DFT results

DFT-r2SCAN gives L12 Fe3Ga a net magnetic moment of 1.82 μB per atom.

r2SCAN+rVV10 predicts that rhombohedral Ba4Ag2PbBi2Po2Te4 (R-3m, #166) has a density of 6.66 g/cm³, an energy above competing phases of 96 meV/atom, a cohesive energy of 3.65 eV/atom and a states at Fermi level of 0.06 per eV per atom.

DFT-r2SCAN predicts that orthorhombic TaPt2 (Cmcm, #63) has a net magnetic moment of 0.00 μB per atom.

DFT-r2SCAN predicts that orthorhombic TaMnSi2 (Cmcm, #63) has a density of 8.50 g/cm³, an energy above competing phases of 274 meV/atom, a cohesive energy of 5.33 eV/atom and a states at Fermi level of 0.40 per eV per atom.

DFT-r2SCAN predicts that orthorhombic SrTeF6 (P212121, #19) has a formation energy of -3.00 eV per atom.

r2SCAN+U gives hexagonal Fe3GaRh2O9 (P63/mcm, #193) a calculated least direct gap of 0.83 eV.

DFT-PBEsol gives FePd3Si2 (P21/m) a formation energy of -0.61 eV per atom.

DFT-r2SCAN predicts that Pd2HfO6 (P-31m) has a net magnetic moment of 0.00 μB per atom.

r2SCAN+rVV10 gives tetragonal TlAgMoS4 (I-4, #82) a formation energy of -0.45 eV per atom.

the RPA on formation and cohesion (on r2SCAN's orbitals) predicts that tetragonal YPdPt6Al4 (I4/mmm, #139) has a formation energy by the RPA of -1.06 eV per atom and a cohesive energy by the RPA of 5.57 eV per atom.

DFT-r2SCAN gives CeV3O9 (P21/m) (remark: the magnetic order is undecided) a largest atomic moment of 0.69 μB, a magnetisation of 0.08 T and a lead of parallel spins over the best other order of 1 meV per magnetic atom.

DFT-r2SCAN predicts that trigonal Ta2NbMn3 (P-3m1, #164) has a volume of 14.2 Å³ per atom.

Experimentally, SiO2 (amorphous, fused quartz fiber) has a density of 2.2 g/cm³. derived from the RPA on the volume (on r2SCAN's orbitals) gives rhombohedral SiO2 (silica) (R-3, #148) a density by the RPA of 1.89 g/cm³.

DFT-r2SCAN predicts that tetragonal VRh2Pt (P4/mmm, #123) has a density of 13.54 g/cm³, an energy above competing phases of -3 meV/atom, a cohesive energy of 5.78 eV/atom and a states at Fermi level of 0.82 per eV per atom.

DFT-r2SCAN gives MnCoB4 (Pmn21) a volume of 7.2 Å³ per atom.

When BaMnO3 (β, hexagonal, P63/mmc) is measured, the density is 6.11 g/cm³ (X-ray density). DFT-r2SCAN gives 2H-barium manganite (P63/mmc, #194) a density of 5.88 g/cm³, an energy above competing phases of -29 meV/atom and a cohesive energy of 5.38 eV/atom.

DFT-r2SCAN predicts that cubic ScIr3B (Pm-3m, #221) has a shear modulus of 132 GPa and a Young's modulus of 338 GPa.

r2SCAN+rVV10 predicts that rhombohedral ScIrS3 (R-3, #148) has a net magnetic moment of 0.00 μB per atom.

DFT-r2SCAN gives cubic Tc (technetium) (Im-3m, #229) a formation energy of 0.23 eV per atom.

r2SCAN+U gives rhombohedral CuMoO2 (R-3m, #166) a net magnetic moment of 0.00 μB per atom.

r2SCAN+rVV10 gives Mg5SiP2 (R-3m) a density of 2.20 g/cm³, an energy above competing phases of 48 meV/atom and a cohesive energy of 3.16 eV/atom.

r2SCAN+rVV10 gives MgZrTe3 (R-3) a density of 5.52 g/cm³, an energy above competing phases of 79 meV/atom and a cohesive energy of 4.03 eV/atom.

DFT-r2SCAN gives BaLaSn2N3 (P1) a net magnetic moment of 0.00 μB per atom.

r2SCAN+rVV10 gives orthorhombic Fe2SBr2 (Pnma, #62) a formation energy of -0.61 eV per atom.